With rev-vdW-DF2, we obtain for the reaction MoCp2* → Mo(Cp)* + (Cp)* on Mo(111) a TS Mo···C distance (bond cleavage) of 3.13 Å, a transition-state imaginary-mode wavenumber with immobile slab atoms, sign dropped of 97 cm-1, a net adsorbate charge at the transition state from Bader analysis of -1.49 e and a ZPE difference between transition state and initial state of -0.11 eV.